Formula & Space group & System & Functional & Result \\
\hline
(0 0 1) BiSr$_2$ surface & I4/mmm & outermost layer Sr, subsurface Bi & r2SCAN+rVV10 & outward relaxation of surface Sr atoms relative to the slab center -0.09 angstrom \\
Zr6GaC4 & Cmcm & (021) surface, ending in half a plane of Zr over ZrGa & DFT (r2SCAN) & outward relaxation of surface Zr atoms relative to the slab center -0.30 angstrom \\
(1 0 1) melilite-type strontium zinc silicate surface & - & outermost layer O (out of SiO$_3$), subsurface Sr, SiO$_2$ (out of SiO$_3$) and ZnO & DFT (r2SCAN) & outward relaxation of surface O atoms relative to the slab center -0.06 angstrom \\
GdH$_3$ (gadolinium trihydride) & P$\bar{3}$c1 & (0001) face, outermost layer 3 H, subsurface H & DFT (r2SCAN) & outward relaxation of surface H atoms relative to the slab center 0.00 angstrom \\
(1 0 0) BiLa$_2$N surface & P4/nmm & outermost layer BiLa2N, subsurface BiLa2N & r2SCAN+rVV10 & outward relaxation of surface Bi atoms relative to the slab center 0.01 angstrom; outward relaxation of surface N atoms relative to the slab center -0.17 angstrom \\
(1 1 0) U$_3$Si$_2$C$_2$ surface & I4/mmm & outermost layer U$_3$Si$_2$C$_2$, subsurface U$_3$Si$_2$C$_2$ & DFT (r2SCAN) & outward relaxation of surface C atoms relative to the slab center -0.13 angstrom; outward relaxation of surface Si atoms relative to the slab center 0.10 angstrom; outward relaxation of surface U atoms relative to the slab center -0.10 angstrom \\
beta-Li3TaO4 & C2/c & (001) surface, ending in Li3TaO4 over Li3TaO4 & DFT (r2SCAN) & outward relaxation of surface Ta atoms relative to the slab center -0.04 angstrom \\
(1 3 0) GaLiNa$_2$As$_2$ surface & Cmce & outermost layer Na, subsurface As, Na, LiGa, As, Na and As & DFT (r2SCAN) & outward relaxation of surface Na atoms relative to the slab center -0.16 angstrom \\